DFT results

CeHfV2O6 [P1, triclinic]
functional: r2SCAN+U shifted to the HSE06 gap
principal refractive index at 589 nm (66° from b): 2.21
principal refractive index at 589 nm (10° from a): 2.40
n at 589 nm along the indicatrix axis 24° from the crystallographic c axis: 2.71

Na2CaAsF [P4/mmm]
functional: r2SCAN shifted to the HSE06 gap
refractive index at 589 nm (E ⊥ c): 3.37
refractive index n in the crystallographic c direction at λ = 589 nm: 2.55

NaTl5I6 [C2/m, monoclinic]
functional: r2SCAN+rVV10 shifted to the HSE06 gap
refractive index along the b axis at 589 nm: 2.47
refractive index at 589 nm approximately along c*: 2.48
principal refractive index at 589 nm (7° from a): 2.49

Ca2H2(CN2) [P-3m1, trigonal]
functional: r2SCAN shifted to the HSE06 gap
refractive index at 589 nm (E ⊥ c): 1.74
refractive index n in the crystallographic c direction at λ = 589 nm: 2.13